Cs5P2I in I4/mcm by r2SCAN+rVV10 => net magnetic moment 0.00 μB/atom
Te3SeO8 in P-1 by DFT-HSE06 => computed least direct gap 3.98 eV
AlAg2Sr2 in Immm, neutral Sr monovacancy (V_Sr) by DFT-r2SCAN => change of the net moment by a vacancy 0.00 μB
niccolite (NiAs) by DFT-HSE06 => computed band gap 0.00 eV; vs experiment: band gap 0 eV (niccolite, metallic, no gap)